compound & symmetry & case & method & remark & log10 of the vacancy concentration per host atom required to trap 50% of the F at 100 °C & log10 of the vacancy concentration per host atom required to trap 50% of the F at 400 °C & log10 of the vacancy concentration per host atom required to trap 50% of the F at 800 °C \\
\hline
zirconium(III) nitride & Fm-3m & V_N–F complex & RPBE on rescaled r2SCAN geometries & not checked against measurements & -41.9 & -23.7 & -15.3 \\